Simulation summary

## the reaction CCCH2O* → CH2CC* + O* on Ir(100)
RPBE//rev-vdW-DF2 results
activation energy from the adsorbed reactant: 0.77 eV